r2SCAN+rVV10 predicts that Fr2N2Br [#12] has a calculated least direct gap of 0.40 eV and a calculated band gap with spin-orbit coupling of 0.26 eV.
HSE06 hybrid DFT predicts that mackinawite (FeS) [P4/nmm] has a calculated least direct gap of 2.24 eV. Experimentally, FeS (P-62c) has a band gap of 0.1 eV (p-type).
HSE06 hybrid DFT gives Ca6N3Se [#11] a calculated least direct gap of 1.41 eV.
HSE06 hybrid DFT gives ordered FeSe0.5S0.5 [#99] a calculated least direct gap of 2.08 eV.